DFT results

With HSE06, we obtain for vanadium on the zirconium site in monoclinic zirconium(IV) oxide (charge +2, spin 1/2, about C1 symmetry, nucleus: O with 3 Zr at 2.15 to 2.22 Å and 1 O at 2.42 Å, with the most spin) (remark: a lower, rearranged state exists) a site-projected net spin of p character (PAW sphere) of 0.642 electrons.
With HSE06, we obtain for S on O's site next to Zr on Si's site in alpha-quartz SiO2 [P3221] (charge +1, spin 1/2, about C1 symmetry, nucleus: O with 1 Si at 1.61 Å and 1 Zr at 1.94 Å, 2.82 Å from the atom with the most spin) a site-projected net spin of p character (PAW sphere) of 0.025 electrons.
With HSE06, we obtain for a titanium–vacancy defect pair (Ti_Hf–V_Si) in zircon-type hafnium(IV) silicate (charge -3, spin 1/2, about Cs symmetry, nucleus: O with 1 Si at 1.62 Å and 2 Hf at 2.26 to 2.27 Å, 2.21 Å from the atom with the most spin) a site-projected net spin of p character (PAW sphere) of 0.070 electrons.
With HSE06, we obtain for a beryllium–beryllium defect pair (Be_B–Be_B) in h-boron nitride [P6₃/mmc] (at the measured lattice, charge +1, spin 3/2, about C1 symmetry, nucleus: N with 1 B at 1.43 Å and 2 Be at 1.58 to 1.62 Å, with the most spin) a site-projected net spin of p character (PAW sphere) of 0.509 electrons.
Calculations on cobalt on the titanium site (Co_Ti) in antiferrodistortive strontium titanium trioxide (charge +1, spin 1, about C1 symmetry, nucleus: O with 1 Co at 1.86 Å, 1 Ti at 2.11 Å and 3 Sr at 2.65 to 2.75 Å, 1.86 Å from the atom with the most spin) with HSE06 (remark: a lower, rearranged state exists; some of the distortion may be the host's own) yield a site-projected net spin of p character (PAW sphere) of -0.113 electrons.
Calculations on a zinc–copper defect pair (Zn_Al–Cuᵢ) in α-aluminum(III) oxide (charge +1, spin 1/2, about C1 symmetry, nucleus: O with 4 Al at 1.93 to 2.08 Å and 1 Cu at 1.96 Å, 1.96 Å from the atom with the most spin) with HSE06 yield a site-projected net spin of p character (PAW sphere) of 0.065 electrons.
With HSE06, we obtain for a silicon–vacancy defect pair (Si_Y–V_O) in bixbyite yttrium sesquioxide (charge 0, spin 1/2, on the Y site with 6 O at a mean 2.28 Å, about C1 symmetry, nucleus: O with 3 Y at 2.17 to 2.20 Å, 3.36 Å from the atom with the most spin) (remark: this charge is never the stable one) a site-projected net spin of p character (PAW sphere) of 0.007 electrons.
Calculations on an arsenic–fluorine defect pair (As_Ge–F_O) in rutile germanium(IV) oxide (charge +1, spin 1/2, about Cs symmetry, nucleus: O with 3 Ge at 1.87 to 1.91 Å, 4.33 Å from the atom with the most spin, mean of 2 alike) with HSE06 (remark: this charge is never the stable one) yield a site-projected net spin of p character (PAW sphere) of 0.008 electrons.
With HSE06, we obtain for an aluminum–indium defect pair (Al_Hf–In_Hf) in monoclinic hafnium(IV) oxide (charge -1, spin 1/2, about C1 symmetry, nucleus: O with 3 Hf at 2.10 to 2.14 Å and 1 O at 2.15 Å, 2.15 Å from the atom with the most spin) (remark: this charge is never the stable one) a site-projected net spin of p character (PAW sphere) of 0.320 electrons.
With HSE06, we obtain for Al on Zr's site next to a vacancy of O in HfZrO4 [Pc] (polar orthorhombic phase, Hf and Zr in alternate (001) planes, charge 0, spin 1/2, on the O site with 2 Hf and 2 Zr at a mean 2.19 Å, about C1 symmetry, nucleus: O with 2 Hf at 2.14 to 2.23 Å and 2 Zr at 2.16 to 2.24 Å, 2.24 Å from the atom with the most spin) a site-projected net spin of p character (PAW sphere) of 0.010 electrons.
Calculations on a beryllium–scandium defect pair (Be_Al–Sc_Al) in wurtzite aluminium nitride (charge 0, spin 1/2, about C1 symmetry, nucleus: N with 4 Al at 1.89 to 1.90 Å, 2.87 Å from the atom with the most spin) with HSE06 yield a site-projected net spin of p character (PAW sphere) of 0.033 electrons.
With HSE06, we obtain for a silver–hydrogen defect pair (Ag_Zn–Hᵢ) in wurtzite zinc monoxide (charge +1, spin 1/2, about Cs symmetry, nucleus: O with 4 Zn at 1.99 to 2.00 Å, 2.99 Å from the atom with the most spin) (remark: sensitive to the k-mesh) a site-projected net spin of p character (PAW sphere) of 0.008 electrons.
With HSE06, we obtain for a magnesium–magnesium defect pair (Mg_In–Mg_In) in bixbyite diindium trioxide [Ia3̄] (charge -1, spin 1/2, on the In site with 6 O at a mean 2.18 Å and the In site with 6 O at a mean 2.19 Å, about C1 symmetry, nucleus: O with 1 Mg at 2.10 Å and 3 In at 2.17 to 2.24 Å, 2.62 Å from the atom with the most spin) (remark: this charge is never the stable one) a site-projected net spin of p character (PAW sphere) of 0.080 electrons.
Calculations on gold on the gallium site (Au_Ga) in beta-gallium sesquioxide [C2/m] (charge -1, spin 1/2, on the Ga site with 6 O at a mean 2.00 Å, about C1 symmetry, nucleus: O with 2 Ga at 1.81 to 1.91 Å and 1 Au at 2.15 Å, 2.15 Å from the atom with the most spin) with HSE06 yield a site-projected net spin of p character (PAW sphere) of 0.106 electrons.
With HSE06, we obtain for gold on the gallium site (Au_Ga) in wurtzite gallium mononitride (charge 0, spin 1, about Cs symmetry, nucleus: N with 3 Ga at 1.93 to 1.95 Å and 1 Au at 2.20 Å, 2.2 Å from the atom with the most spin, mean of 2 alike) (remark: the ground state is unsure) a site-projected net spin of p character (PAW sphere) of 0.284 electrons.
Calculations on a boron–sodium defect pair (B_Mg–Na_Mg) in rock-salt magnesium monoxide (charge -1, spin 1/2, about Cs symmetry, nucleus: O with 6 Mg at 2.05 to 2.12 Å, 4.2 Å from the atom with the most spin, mean of 2 alike) with HSE06 yield a site-projected net spin of p character (PAW sphere) of 0.001 electrons.
With HSE06, we obtain for a vacancy of O in ZrSiO4 [I41/amd] (charge +1, spin 1/2, about Cs symmetry, nucleus: O with 1 Si at 1.61 Å and 2 Zr at 2.23 to 2.24 Å, 1.61 Å from the atom with the most spin) (remark: this charge is never the stable one) a site-projected net spin of p character (PAW sphere) of 0.060 electrons.
With HSE06, we obtain for a hafnium–vacancy defect pair (Hf_La–V_O) in hexagonal lanthanum sesquioxide [P3̄m1] (charge -3, spin 1, on the O site with 4 La at a mean 2.39 Å, about Cs symmetry, nucleus: O with 4 La at 2.35 to 2.48 Å, 5.91 Å from the atom with the most spin) (remark: the ground state is unsure) a site-projected net spin of p character (PAW sphere) of 0.002 electrons.
With HSE06, we obtain for a germanium–silicon defect pair (Ge_Si–Si_N) in β-trisilicon tetranitride (charge +2, spin 1/2, on the N site with 3 Si at a mean 1.74 Å, about Cs symmetry, nucleus: N with 3 Si at 1.72 to 1.79 Å, 2.5 Å from the atom with the most spin, mean of 2 alike) a site-projected net spin of p character (PAW sphere) of 0.022 electrons.
With HSE06, we obtain for Li on Zn's site next to Sn on Ga's site in InGaZnO4 [P2/m] (Ga and Zn ordered in rows, charge +1, spin 1/2, about C1 symmetry, nucleus: O with 2 Ga at 1.91 to 2.12 Å and 2 Zn at 1.97 to 2.01 Å, 2.69 Å from the atom with the most spin) a site-projected net spin of p character (PAW sphere) of 0.036 electrons.
Calculations on cobalt on the titanium site (Co_Ti) in anatase titanium(IV) oxide (charge -1, spin 2, about Cs symmetry, nucleus: O with 1 Co at 1.88 Å and 2 Ti at 1.92 to 1.97 Å, 1.88 Å from the atom with the most spin) with HSE06 yield a site-projected net spin of p character (PAW sphere) of 0.142 electrons.